Calculated properties

rev-vdW-DF2 gives AlClI2 adsorbed on Al/Co-terminated CoAl(110) precovered with 6.6 Cl per nm² (0.91 nm² cell) (remark: this method missed its lab check on clean surfaces; the layer rearranges into a higher form than its reference, and a lower one may exist) an adsorption energy (negative values indicate binding) of -1.00 eV.